Simulation summary

| Crystal | Symmetry | System | Theory | Remark | Energy of substitution [eV] |
|---|---|---|---|---|---|
| rhombohedral TiWC2 | R-3m, no. 166 | Cl on the C site (Cl_C), 1-in-26 replacement | DFT-LDA | - | 1.24 |
| rhombohedral GeBi2Te4 | R-3m, no. 166 | As on the Te site (As_Te) (6-fold site), 1-in-16 replacement | rev-vdW-DF2 | - | 0.93 |
| A15 Mo3Si | Pm-3n, no. 223 | Zn on the Si site (Zn_Si), 1-in-8 replacement | PET-MAD-S 1.6 (machine-learned potential) | - | 1.09 |
| MgSnSb2 | R3m | In substituting for Sn, 1 in 7 | r²SCAN | - | -0.21 |
| rhombohedral SrMgSe2 | R-3m, no. 166 | Ag on the Sr site (Ag_Sr), -1.5% equibiaxial strain in (0001) ∥ cubic {111}, replacing 1 in every 7 | PBE+D3 | doubtful: it includes the strain energy of another functional's geometry | 4.07 |
| B2 AlNi | Pm-3m, no. 221 | Ga on the Al site (Ga_Al), 1-in-16 replacement | r²SCAN | - | 0.63 |
| trigonal HfTaAlC | P-3m1, no. 164 | N on the C site (N_C) (next to 6 Ta), 1-in-8 replacement | GGA-PBE | doubtful | -0.37 |
| tetragonal IrRh2Sn | I4/mmm, no. 139 | Ag on the Ir site (Ag_Ir), 1-in-8 replacement | PET-OMAD-S (machine-learned potential) | - | 0.01 |
| hexagonal TiMoTe4 | P-6m2, no. 187 | Bi on the Te site (Bi_Te) (next to 3 Mo), 1-in-16 replacement | DFT-LDA | doubtful: it includes the strain energy of another functional's geometry | 1.31 |
| orthorhombic HfSn2GeO8 | Immm, no. 71 | Al on the Sn site (Al_Sn), 1-in-4 replacement | GGA-PBEsol | doubtful: it includes the strain energy of another functional's geometry | -1.71 |
| rhombohedral LaN3O6 | R3m, no. 160 | Sr on the La site (Sr_La), 1-in-5 replacement | r²SCAN | - | 2.94 |
| trigonal TiMo3Al2C2 | P3m1, no. 156 | B on the C site (B_C) (next to 3 Mo and 3 Ti), 1-in-8 replacement | GGA-PBE | doubtful: it includes the strain energy of another functional's geometry | 0.46 |
| Ta2PdS6 | C2/m | Sb substituting for S (site 1 of 3), 1 in 18 | DFT-LDA | doubtful: it includes the strain energy of another functional's geometry | 2.22 |
| hexagonal TiO2 | P6_222, no. 180 | Yb on the Ti site (Yb_Ti), 1-in-9 replacement | GGA-PBEsol | - | 3.65 |
| tetragonal SrTiO3 | I4/mcm | Ta substituting for Ti, 1 in 8 | WC | - | 0.66 |
| tetragonal LaHg | P4/mmm, no. 123 | Zn on the Hg site (Zn_Hg), +3% (001) epitaxial strain, dopant fraction 1/16 | GGA-PBEsol | - | 0.63 |